Computed values

## GeLi2O5V (space group P4/nmm)
r2SCAN+rVV10 results
calculated minimum vertical gap between the valence and conduction bands: 1.54 eV